Q: What does r2SCAN give for rhombohedral Au₄CuMg₂Ca in R-3m, rhombohedral?
A: The bare conduction-electron plasma energy Ep is 5.52 eV, the lowest unscreened intraband plasma energy over electric-field directions is 4.16 eV, the LSPR quality factor −ε′/ε″ (λ = 633 nm) is 1.2, the absorptance averaged over the solar spectrum in the opaque limit is 27 %, the daylight transmittance of a 10 nm film is 33 % and the spectral width of the hyperbolic regime is 0.00 eV.

Q: What does r2SCAN give for cubic RhAs₃ in Im-3, cubic?
A: The elastic modulus c11 is 249 GPa, the elastic modulus c12 is 67.9 GPa and the elastic modulus c44 is 79.9 GPa.

Task: estimate the r2SCAN result for LaPd2SnSb in P4/nmm.
Answer: small-sphere absorption in water over the 400–700 nm range 20 μm²/μm³ and small-sphere absorption in water over the 700–1350 nm range 8.6 μm²/μm³

Task: estimate the r²SCAN+rVV10 result for AgSeO3 in P-1.
Answer: Vzz(Ag) 9.39 ×10²¹ V/m², asymmetry parameter η of the Ag EFG tensor 0.72, Vzz(Se) -35.1 ×10²¹ V/m² and asymmetry parameter η of the Se EFG tensor 0.17

Q: What does r²SCAN+U give for AgCuCrF6 in C2/c?
A: The elastic modulus c46 is -4.3 GPa.

Q: What does HSE06 give for rhombohedral PaNa₇S₆ in R3, rhombohedral?
A: The computed energy band gap is 3.35 eV.

Q: What does r²SCAN+U give for monoclinic VTiInF₆ in C2/c, monoclinic?
A: The E_above_hull is 75 meV/atom and the calculated density is 3.56 g cm⁻³.

Task: estimate the r2SCAN result for BaPd6Si4 in P-6m2.
Answer: ΔHf -0.65 eV atom⁻¹